Q: What does r²SCAN give for the coincidence interface of Si-terminated CoSi2(111) with Si-terminated 3C-SiC(111) (matched at 9:13 surface cells, rotated by 13.9°, SiC strained by 1.5% and 1.5%) (remark: this method missed its lab check; an idealized interface; its electronic or magnetic state is unsure)?
A: The work of adhesion is 2.98 J/m².

Q: What does r2SCAN+rVV10 give for monolayer MoSe2 with an adsorbed Ir_3 cluster (lowest heaped or upright form)?
A: The shortest Ir-Ir distance within the cluster is 2.41 Å, the shortest distance to a surface Se atom is 2.33 Å, the net Bader charge on the cluster is -0.12 e, the net Hirshfeld spin moment on the cluster is 2.5 μB and the adhesion energy against the free cluster frozen in this shape (positive if bound) is 4.30 eV.

Q: What does rev-vdW-DF2 with HSE06 band edges give for a Zr-on-Ge substitution in rhombohedral GeTe (with the pure elements as reservoirs) (remark: not checked against measurements)?
A: The formation energy with Fermi level in mid gap is -0.56 eV and the most stable charge with Fermi level in mid gap is 2 e.

Task: estimate the r2SCAN ΔSCF on r2SCAN+rVV10 geometries result for a surface O atom (bonded to H and Zn, and to Zr of the adsorbate; donating an H bond to O; 0.6 Å above the adsorbate-free surface's top heavy atom) beside the adsorbed product of the step O-H* + ZrCl4 → O-ZrCl3* + HCl on ZnO(0001) (wurtzite, hydroxylated, 5.6 bridging OH/nm²) (coverage 0.92 per nm²) (remark: its lab check passed, but had no case like this; the slab has an unscreened polarization field; the slab's own field lowers the top's lines by roughly 0.2 eV against the substrate's; the product may have lower forms).
Answer: core-level O 1s binding energy (from the vacuum level of the adsorbate-free surface, calibrated to one measured line) 534.15 eV, core-level O 1s binding-energy shift (relative to the substrate's own line) 0.88 eV and initial-state part of the O 1s shift (relative to the substrate's own line) 0.07 eV

Q: What does r2SCAN+rVV10 give for antipolar orthorhombic (Pbca) Hf0.5Zr0.5O2 with Ti on 6.25% of the cation sites (clamped to the polar phase's (111) plane at -2% biaxial strain, in its own lowest orientation, one quasi-random Hf15Zr15Ti2O64 cell)?
A: The mean Bader charge of Ti is 2.36 e, the mean Bader charge of Hf is 2.73 e, the mean Bader charge of Zr is 2.69 e and the mean Bader charge of O is -1.34 e.

Task: estimate the RPBE result for La2O3 [P-3m1] (A-type structure, in shear on (0001) along [-12-10], other stresses relaxed) (remark: not checked against measurements; another distortion may set in much earlier; the functionals may not fail in the same way; the indices depend on the axes' setting, which may be turned 180° about c from the usual one).
Answer: engineering shear strain at the peak stress 38.5 %

Task: estimate the r2SCAN-D4//ωB97X-D3(BJ) result for gaseous RhCp(C2H4)2 (name: (cyclopentadienyl)bis(ethylene)rhodium) (remark: not checked against measurements).
Answer: vertical ionization energy 7.28 eV and adiabatic ionization energy 6.84 eV

Q: What does PBEsol ΔSCF on HSE06 geometries give for an O atom (bonded to 2 Si at 1.64 to 1.65 Å with an angle of 127°; 5.4 Å into the amorphous SiO2 from the interface) in a stack of SiO2 on (1-100)-oriented SiC (4H polytype) (remark: atoms' shifts narrowly missed their lab check; one small model of the interface)?
A: The core-level O 1s binding-energy shift (relative to the mean line inside the amorphous SiO2) is -0.05 eV, the initial-state part of the O 1s shift (relative to the mean line inside the amorphous SiO2) is -0.06 eV and the final-state (screening) part of the O 1s shift (relative to the mean line inside the amorphous SiO2) is 0.01 eV.